Simulation summary

## In7P3As4 (Imm2), neutral As interstitial, supercell size: 28 atoms, reference: pure elements
HSE06 results
remark: doubtful: it includes the strain energy of another functional's geometry
formation energy: 3.04 eV

## Ga3Al4As6Sb (Imm2), neutral Al interstitial, 28-atom cell, from the pure elements
N12 results
formation energy: 2.51 eV

## NiCu (P63/mmc), neutral vacancy on the Ni sublattice, supercell size: 36 atoms, chemical potential limit: Cu-rich
r2SCAN+rVV10 results
remark: doubtful: it includes the strain energy of another functional's geometry
formation energy: 1.51 eV

## Hf3Zr7Ga3Sb3 (P-62m), neutral Ga-on-Hf antisite, 32-atom cell, from the pure elements
MACE-MPA-0 (machine-learned potential) results
formation energy: 1.02 eV

## HfZrTi4N6 (P3m1), neutral vacancy on the N sublattice (site 5 of 6), supercell size: 48 atoms, reference: pure elements
MACE-MPA-0 (machine-learned potential) results
formation energy: 2.62 eV

## InAlAsSb (P3m1), neutral Al antisite on the Sb site, supercell size: 36 atoms, reference: pure elements
PBEsol results
remark: doubtful
formation energy: 2.19 eV

## Au8Cu3 (C2/m), neutral interstitial H, supercell size: 33 atoms, chemical potential limit: Cu-rich
SevenNet-0 (machine-learned potential) results
formation energy: 0.29 eV

## Ti4GeSb7 (Pm), neutral vacancy on the Ti sublattice (site 3 of 4), supercell size: 24 atoms, reference: pure elements
r2SCAN results
formation energy: 2.09 eV

## BaCaZnS3 (Cmcm), neutral S interstitial, supercell size: 36 atoms, reference: pure elements
r2SCAN results
formation energy: 1.30 eV

## FeNi6Ge (P4/mmm), neutral vacancy on the Ni sublattice (next to 4 Fe and 8 Ni), supercell size: 32 atoms, reference: pure elements
BEEF-vdW results
remark: doubtful: it includes the strain energy of another functional's geometry
formation energy: 1.64 eV

## Fe4Co3NiB4 (Amm2), neutral B vacancy, 36-atom cell, from the pure elements
HSE06 results
remark: doubtful: it includes the strain energy of another functional's geometry
formation energy: 0.67 eV

## Ag5Al (P4/mmm), neutral Al interstitial, supercell size: 24 atoms, chemical potential limit: Ag-rich
r2SCAN results
formation energy: 2.56 eV

## YTlSeTe (R3m), neutral Se interstitial, supercell size: 28 atoms, reference: pure elements
HSE06 results
remark: doubtful: it includes the strain energy of another functional's geometry
formation energy: 0.67 eV

## zinc blende InSb, neutral vacancy on the Sb sublattice, supercell size: 32 atoms, chemical potential limit: Sb-rich
PBEsol results
formation energy: 2.49 eV

## Bi2Sb2Se3Te3 (C2/m), neutral vacancy on the Te sublattice (6-fold site), supercell size: 30 atoms, reference: pure elements
MACE-MPA-0+D3(BJ) (machine-learned potential) results
formation energy: 1.94 eV

## zinc-blende TiC (F-43m), neutral Cu interstitial, 54-atom cell, Ti-rich
SevenNet-0 (machine-learned potential) results
formation energy: -0.43 eV